Simulation summary

[r²SCAN] orthorhombic Au3Rb2 (space group Immm): Bader volume averaged over Rb sites = 27.2 Å³, Bader volume averaged over Au sites = 30.4 Å³
[r²SCAN] orthorhombic B2Cr3Ni (space group Fmm2): E_form = -0.18 eV per atom
[r2SCAN+U shifted to the HSE06 gap] orthorhombic Cl4Na2Ti (space group Pbam): refractive index along the a axis at 589 nm = 1.71, b-axis refractive index at 589 nm = 1.71, index of refraction along c at a wavelength of 589 nm = 1.74
[r²SCAN] orthorhombic HfSnTi2 (space group Cmcm): Hf 5d contribution to N(E_F) in states per eV per Hf atom = 0.19, Ti 3d contribution to N(E_F) in states per eV per Ti atom = 0.56, Sn 5s contribution to N(E_F) in states per eV per Sn atom = 0.003, Sn 5p contribution to N(E_F) in states per eV per Sn atom = 0.044
[r2SCAN+rVV10] orthorhombic InTe6Y3 (space group Cmc2_1): shortest In–Te distance = 2.76 angstrom, shortest Y–Te distance = 3.04 angstrom
[r²SCAN] tetragonal La2MnPt4Si3 (space group P-4m2): Mn quadrupolar coupling constant C_Q (absolute value) = 28.6 MHz, frequency of the uppermost Mn NQR line = 8.55 MHz
[r²SCAN] tetragonal Ge2InRh5Sc2 (space group P4/mbm): worst-axis ρ_0λ = 87.9 ×10⁻¹⁶ Ω m²
[r²SCAN] monoclinic Rb2HPO4·2H2O (space group P2_1/c): bulk modulus K = 29 GPa
[r²SCAN] monoclinic ordered K1.5Na0.5TcO4 (space group C2/m): E_form = -1.83 eV per atom
[r2SCAN+rVV10] orthorhombic Ba2Bi3Zn (space group Pmm2): V/N = 36.8 Å3/atom
[r²SCAN] tetragonal O2Sc4Si3Y2 (space group I4/mmm): V/N = 18.6 Å3/atom
[r2SCAN+rVV10] cubic Br6Fr2Os (space group Fm-3m): ΔE to next VB (same spin) = 0.00 eV